{"formula": "CaAg5F8", "sg": "I-4", "case": "C substituting for F (2-fold site), 1 in 16", "xc": "DFT-r2SCAN", "substitution energy E_sub [eV]": 5.11}
{"formula": "Sr2Ag4ZnAl3", "sg": "P-4m2", "case": "Tl at the Al position (TlAl) (4-fold site), on 1 of 12 sublattice sites", "xc": "r2SCAN+D3(BJ)-ATM+SOC", "remark": "doubtful: it includes the strain energy of another functional's geometry", "substitution energy E_sub [eV]": 0.10}
{"formula": "OsRuP4", "sg": "P2/m", "case": "Co at the Ru position (CoRu), on 1 of 8 sublattice sites", "xc": "DFT-HSE06", "substitution energy E_sub [eV]": 1.24}
{"formula": "Zr5NbC6", "sg": "C2/m", "case": "Si substituting for C (site 2 of 2), 1 in 18", "xc": "DFT-PBEsol", "substitution energy E_sub [eV]": 2.49}
{"formula": "ScCuGa2", "sg": "P4/mmm", "case": "Zr at the Sc position (ZrSc), on 1 of 8 sublattice sites", "xc": "PET-OMat-S (machine-learned potential)", "substitution energy E_sub [eV]": -0.13}
{"formula": "HfTi2N", "sg": "Cmmm", "case": "Cr substituting for Ti, 1 in 18", "xc": "SevenNet-0 (machine-learned potential)", "substitution energy E_sub [eV]": 1.06}
{"formula": "Mg3BN3", "sg": "P63/mmc", "case": "Cr substituting for Mg (4-fold site), 1 in 18", "xc": "SevenNet-0 (machine-learned potential)", "substitution energy E_sub [eV]": 1.20}
{"formula": "K2SnHfSe4", "sg": "P2/m", "case": "Ga substituting for Sn, 1 in 4", "xc": "PET-MAD-S 1.6 (machine-learned potential)", "substitution energy E_sub [eV]": 0.34}
{"formula": "KTlI2", "sg": "R-3m", "case": "Pb at the Tl position (PbTl), on 1 of 7 sublattice sites", "xc": "DFT-r2SCAN", "substitution energy E_sub [eV]": 1.80}
{"formula": "V4MoAl", "sg": "P4/mmm", "case": "Tl at the Al position (Tl(Al)), on 1 of 4 sublattice sites", "xc": "vdW-DF-C09", "remark": "doubtful: it includes the strain energy of another functional's geometry", "substitution energy E_sub [eV]": 1.69}
{"formula": "Ti6ZnBi", "sg": "P-6m2", "case": "Sb at the Bi position (SbBi), on 1 of 6 sublattice sites", "xc": "PET-OMat-S (machine-learned potential)", "substitution energy E_sub [eV]": -1.26}
{"formula": "Cd2Sn2As3Sb", "sg": "C2", "case": "Se substituting for As (site 1 of 2), 1 in 12", "xc": "r2SCAN+SOC", "remark": "doubtful: it includes the strain energy of another functional's geometry", "substitution energy E_sub [eV]": -0.10}
{"formula": "Sc4BBi2", "sg": "I4/mmm", "case": "Si at the Bi position (SiBi), on 1 of 10 sublattice sites", "xc": "DFT-r2SCAN", "substitution energy E_sub [eV]": 0.45}
{"formula": "Ge2Si2C", "sg": "Imm2", "case": "B at the Si position (BSi) (site 1 of 4), on 1 of 20 sublattice sites", "xc": "DFT-HSE06", "remark": "doubtful: it includes the strain energy of another functional's geometry", "substitution energy E_sub [eV]": -0.37}
{"formula": "Cu10Sn3", "sg": "P63/m", "case": "Cd substituting for Sn, 1 in 6", "xc": "DFT-PBEsol", "remark": "doubtful", "substitution energy E_sub [eV]": 0.05}
{"formula": "Rh7Pt", "sg": "Fm-3m", "case": "Ag at the Pt position (AgPt), on 1 of 4 sublattice sites", "xc": "TM", "remark": "doubtful: it includes the strain energy of another functional's geometry", "substitution energy E_sub [eV]": 1.19}
{"formula": "scheelite-type ZrGeO4", "case": "Te at the Ge position (TeGe), on 1 of 4 sublattice sites", "xc": "DFT-r2SCAN", "remark": "doubtful", "substitution energy E_sub [eV]": 4.27}
{"formula": "InSb", "sg": "P3m1", "case": "Sc substituting for In, 1 in 18", "xc": "DFT-r2SCAN", "substitution energy E_sub [eV]": -0.75}
{"formula": "SnSiTe3", "sg": "P-1", "case": "In at the Sn position (InSn), on 1 of 6 sublattice sites", "xc": "r2SCAN+SOC", "remark": "doubtful: it includes the strain energy of another functional's geometry", "substitution energy E_sub [eV]": -0.03}
{"formula": "ilmenite-type MgGeO3", "case": "Pb at the Mg position (PbMg), on 1 of 8 sublattice sites", "xc": "DFT-r2SCAN", "substitution energy E_sub [eV]": 6.20}
{"formula": "pyrite-type ZnO2", "case": "Pd at the Zn position (PdZn), on 1 of 16 sublattice sites", "xc": "DFT-r2SCAN", "substitution energy E_sub [eV]": 2.81}
{"formula": "La2GeI2", "case": "Se at the I position (SeI) in a sheet, on 1 of 14 sublattice sites", "xc": "DFT-HSE06", "remark": "doubtful: it includes the strain energy of another functional's geometry", "substitution energy E_sub [eV]": 0.69}
{"formula": "K2Li2ZrTe4", "sg": "C2", "case": "Sb substituting for Zr, 1 in 4", "xc": "DFT-PBEsol", "substitution energy E_sub [eV]": 3.07}
{"formula": "La5Co2Te", "sg": "Fmmm", "case": "I at the Te position (ITe), on 1 of 4 sublattice sites", "xc": "DFT-r2SCAN", "substitution energy E_sub [eV]": 0.96}